DFT results

r²SCAN+SOC run on CaCd2(10-10) (space group P63/mmc), 10.3 Å slab finished: work function = 3.17 eV
vdW-DF2 run on Nb2Sn2S7Se (space group P3m1), neutral point defect S_{Sn} (site 2 of 2), simulation box of 36 atoms finished: density of states within about 0.4 eV of the Fermi level = 0.358 states/eV per atom
BEEF-vdW run on tricopper silicide(0001) (space group P63/mmc), 8.1 Å slab (remark: doubtful) finished: work function = 4.93 eV
r²SCAN+rVV10 run on D019 Ni3Sn, point defect Ag_{Sn}, 1/6 substitution finished: density of states within about 0.4 eV of the Fermi level = 1.086 states/eV per atom
BEEF-vdW run on AlB2P3 (space group P63mc), point defect Ge_{B} (site 2 of 2), 1/16 substitution finished: substitution energy = 1.70 eV
PBEsol+SOC run on Ba2UMnO6 (space group Fm-3m) (remark: doubtful: the moment doesn't fit the electron count, so bands are partly filled on this k-mesh) finished: largest spin moment on one atom = 4.069 μB, largest orbital moment on one atom, in size = 0.329 μB
DFT (r2SCAN) run on Ti4C3O (space group Cmmm), neutral C vacancy (site 1 of 2), 32-atom cell, from the pure elements finished: defect formation energy = 2.27 eV
HSEsol run on BaIn2Ga(010) (space group Amm2), 10.1 Å slab (remark: doubtful) finished: density of states within about 0.2 eV of the Fermi level = 0.359 states/eV per atom
r²SCAN+D3(BJ) run on TaPt3Se8 (space group P-3m1), neutral point defect Pt_{Se} (site 1 of 4), 36-atom supercell, elemental reference states finished: defect formation energy = 1.76 eV
DFT (r2SCAN) run on Pb5SnTe6 (space group P2/m), neutral point defect Pb_{Te} (site 4 of 4), 24-atom supercell, elemental reference states finished: defect formation energy = 2.34 eV
DFT (PBEsol) run on rock-salt potassium bromide(001) (space group Fm-3m), 9.8 Å slab finished: electron affinity = 1.60 eV; vs experimental value: KBr (Fm-3m): electron affinity 0.8 eV
r²SCAN+D3(BJ)-ATM run on Sn3Se4(110) (space group C2/m), 11.5 Å slab (remark: doubtful: the gap is so narrow that the bands may be crossed or inverted) finished: calculated smallest direct gap = 0.114 eV
DFT (r2SCAN) run on HfPt9Sn2 (space group P4/mmm), neutral point defect V_{Pt} (site 3 of 4), simulation box of 24 atoms (remark: doubtful: the average over energy may be far from the value at the Fermi level itself, and can even change the other way) finished: density of states within about 0.4 eV of the Fermi level = 0.326 states/eV per atom
DFT (PBEsol) run on Ta6C5N (space group Amm2) finished: energy of formation = -0.36 eV/atom
hybrid DFT (HSE06) run on Hg2Zn2STe3(010) (space group Cm), 8.7 Å slab finished: calculated band gap = 1.92 eV
DFT (PBEsol) run on Rh3Ni (space group I4/mmm) (remark: without LO-TO splitting) finished: top optical phonon = 251 cm-1
DFT (r2SCAN) run on MgLaY (space group I4mm) finished: calculated band gap = 0.00 eV
HISS run on C54 titanium disilicide (space group Fddd) finished: density of states within about 0.4 eV of the Fermi level = 0.274 states/eV per atom
DFT-LDA run on Ba7Sb4O (space group C2/m), neutral point defect V_{Sb} (8-fold site), 36-atom supercell, elemental reference states (remark: doubtful: it includes the strain energy of another functional's geometry) finished: defect formation energy = 4.82 eV
SOGGA run on Ca8RhAg2(100) (space group C2/m), 8.7 Å slab finished: work function = 2.76 eV
MS-PBEl run on Ti6C2N(100) (space group P42/mnm), 9.9 Å slab (remark: doubtful: it includes the strain energy of another functional's geometry) finished: surface energy = 2.79 J/m2
BEEF-vdW run on V6WGe (space group Amm2), neutral Ge-on-V antisite (site 3 of 4), 32-atom cell finished: density of states within about 0.4 eV of the Fermi level = 1.006 states/eV per atom
HSE03 run on CoAl (space group P3m1), (11-20) surface, 4.0 Å film finished: density of states within about 0.2 eV of the Fermi level = 0.219 states/eV per atom, spin polarisation near the Fermi level = 4.88 %, largest spin moment on one atom = 2.068 μB
PET-OMat-S (machine-learned potential) run on RbCrSe2 (space group R3m) finished: bulk modulus = 42 GPa